Calculated properties

When In2Al2N3As [Pmm2] is calculated with HSE06, the density of states within about 0.2 eV of the Fermi energy is 0.095 states/eV per atom.

We ran PBEsol on rhodium palladium oxide (RhPdO$_{2}$) [R$\bar{3}$m, rhombohedral] and found that its density of states within about 0.2 eV of the Fermi energy is 0.164 states/eV per atom and its mean carrier speed at the Fermi energy is 5.355 10⁵ m/s.